First-principles data

We ran HSE06 on LuH3 (space group P-3c1) and found that its calculated band gap is 0.0 eV.

When 3R-MoS2 (start: r²SCAN) is calculated with GW (G₀W₀@r²SCAN), the calculated band gap is 1.1 eV.

We ran r²SCANh on Cu4ScAl3(SO4)8 (space group C2/m) and found that its calculated band gap is 3.8 eV.

When Al31Si16BiTe16 (space group P2) is calculated with HSEsol, the calculated band gap is 0.9 eV.

We ran r2SCAN on Nd3GdAl4O12 (space group Pm) (remark: 4f levels left out) and found that its calculated band gap is 4.2 eV.

We ran HSE06 on TaNbO4 (space group P21) and found that its calculated band gap is 1.2 eV.

When ScAsTe (space group Pnma) is calculated with HSE06, the calculated band gap is 0.0 eV.

When As2Se3 (phase not stated) is measured, the optical gap is 1.78 eV (single crystal, 298 K, photon energy where absorption coefficient is 100 cm-1). When As2Se3 (space group R-3m) is calculated with HSE06, the calculated band gap is 0.8 eV.